Computed values

| Compound | Symmetry | Case | Method | Result |
|---|---|---|---|---|
| Mn5Ga | Cmmm | - | PBEsol | lowest optical-branch frequency at the BZ center (negative for an imaginary mode) 180.5 cm-1 |
| ordered MgS0.8Te0.2 | I-4m2 | biaxially strained by +0.75% in the (001) plane | HSE06 | theoretical energy band gap 2.59 eV |
| Pb5SnS5Te | P3m1 | - | r2SCAN+rVV10 | lowest optical-branch frequency at the BZ center (negative for an imaginary mode) 20.43 cm-1 |
| wurtzite-kesterite silver zinc tin sulfide | - | - | HSE06 | lowest optical-branch frequency at the BZ center (negative for an imaginary mode) 36.77 cm-1 |
| Sc2NiGa3 | P3m1 | - | PBEsol | volume 16.5 Å3/atom |
| Ru7Rh | Fm-3m | - | OFR2 | DOS within ~0.2 eV of EF 1.006 states/eV per atom |
| ZrAl2Ga | I4/mmm | - | r2SCAN+D3(BJ)-ATM | heat of formation -0.54 eV per atom |
| ordered AlP0.5Sb0.5 | Cm | - | r2SCAN | heat of formation -0.45 eV per atom |